Calculated properties

bare W(110) slab, surface W atom (bonded to 10 W, and to C of the adsorbate; level with the adsorbate-free surface's top heavy atom; one of 3 alike) beside intact adsorbed CO, coverage = 0.88/nm2 by RPBE ΔSCF on r2SCAN+rVV10 geometries (remark: its lab check passed, but had no case like this) → core-level W 4f7/2 binding energy (from the Fermi level, calibrated to one measured line) 31.25 eV, core-level W 4f7/2 binding-energy shift (relative to the substrate's own line) -0.14 eV